| compound | symmetry | functional | result |
|---|---|---|---|
| As2 La1 Mn1 | P4/nmm | DFT-r2SCAN | La 5d orbital occupancy per atom 2.1; La 4f orbital occupancy per atom 0.2; centre of gravity of the occupied La 4f states with respect to the Fermi energy -2.11 eV; Mn 3d orbital occupancy per atom 5.6; centre of gravity of the occupied Mn 3d states with respect to the Fermi energy -3.23 eV; As 4s orbital occupancy per atom 1.6 |
| C1 Ge1 Mn3 | Cmcm | DFT-r2SCAN | Mn 3d orbital occupancy per atom 5.7; centre of gravity of the occupied Mn 3d states with respect to the Fermi energy -2.73 eV; Ge 4s orbital occupancy per atom 1.5; centre of gravity of the occupied Ge 4s states with respect to the Fermi energy -9.63 eV; Ge 4p orbital occupancy per atom 3.2; centre of gravity of the occupied Ge 4p states with respect to the Fermi energy -4.05 eV |